Calculations on an inhibitor layer of hexanethiol (bound by HexSH + OH* → C6H13S* + H2O) on amorphous SiO2 film surface with an areal OH density of 4.1/nm² (in-plane cell area 1.45 nm²) with ωB97M-V//r2SCAN+rVV10 (remark: r2SCAN+rVV10 missed its lab check on layers' densities and losses; one patch of a glass that a learned potential made; the full layer is unfavourable at 200 °C and 100 Pa; the slab has a lower form; this layer may not form) yield a ΔE_rxn per added molecule, 2.8 → 3.4 nm⁻² of 0.21 eV and a ΔE_rxn per added molecule, 3.4 → 4.1 nm⁻² of 0.89 eV. Calculations on an ordered monolayer of the phosphonic acid C8H19O3P (R-PO(OH)2 → RPO3H* + H*, R = octyl, H* on a surface anion) on (-111) face of bare monoclinic HfO2 with optB88-vdW on rev-vdW-DF2 geometries (remark: not checked against measurements; a small difference, which magnifies errors; at one density or more, a proton has passed between the heads, so the equation gives their average form; at one density or more, protons moved, so the layer isn't quite the equation's product) yield a differential reaction energy per molecule from 2.29 to 4.58 molecules/nm² (negative = favorable) of -2.7 eV.